{"compound": "MgTe", "space_group": "R3m", "system": "under an applied pressure of 0.5 GPa", "method": "r²SCAN", "lowest optical phonon at the zone centre (negative if imaginary) [cm⁻¹]": 36.81, "mean lattice thermal conductivity at 300 K [W/(m K)]": 12.97, "lattice thermal conductivity across the c axis at 300 K [W/(m K)]": 12.95, "lattice thermal conductivity along the c axis at 300 K [W/(m K)]": 13.01, "mean lattice thermal conductivity at 300 K with a single isotope of each element [W/(m K)]": 13.61}
{"compound": "RuNiGe2", "space_group": "P4/mmm", "method": "MACE-MPA-0 (machine-learned potential)", "lowest optical phonon at the zone centre (negative if imaginary) [cm⁻¹]": 68.91}